DFT results

[r²SCAN] Au1 Ba1 In3 (No. 107), +2% biaxial strain in the (110) plane: electronic DOS in a window of about ±0.2 eV centered on the Fermi energy = 0.382 states/eV per atom, strain energy = 5.564 meV per atom, average in-plane normal stress (+ tensile, − compressive) = 1.535 GPa
[HSE06] Nb2V3Fe (R-3m), -1.5% biaxial strain in the (0001) plane (remark: doubtful: the k-mesh, or the interpolation on it, may be too coarse): electronic DOS in a window of about ±0.2 eV centered on the Fermi energy = 0.503 states/eV per atom
[TM] ZrCo2Zn (I4/mmm), on the lattice of VCo2Zn: electronic DOS in a window of about ±0.2 eV centered on the Fermi energy = 0.238 states/eV per atom, ⟨vF⟩ = 3.931 10⁵ m/s, maximum spin magnetic moment on a single atom = 0.000 μB
[r²SCAN] CuS (F-43m): electronic DOS in a window of about ±0.2 eV centered on the Fermi energy = 0.803 states/eV per atom, ⟨vF⟩ = 5.025 10⁵ m/s
[HSE06] ordered Zr0.5Ti0.5B2 (No. 71): electronic DOS in a window of about ±0.2 eV centered on the Fermi energy = 0.095 states/eV per atom
[PBEsol] Pd1 Sc1 Sn1 (No. 216), on the lattice of ScNiSn: electronic DOS in a window of about ±0.2 eV centered on the Fermi energy = 0.890 states/eV per atom, ⟨vF⟩ = 3.462 10⁵ m/s
[OFR2] Al1 Ir1 Rh1 Zn1 (No. 216), -2.4% biaxial strain in the (110) plane, other dimensions held: electronic DOS in a window of about ±0.2 eV centered on the Fermi energy = 0.236 states/eV per atom, ⟨vF⟩ = 9.444 10⁵ m/s, strain energy = 29.14 meV per atom, average in-plane normal stress (+ tensile, − compressive) = -14.95 GPa
[r²SCAN+rVV10] Ag1 Al5 Pd4 (No. 123): electronic DOS in a window of about ±0.2 eV centered on the Fermi energy = 0.276 states/eV per atom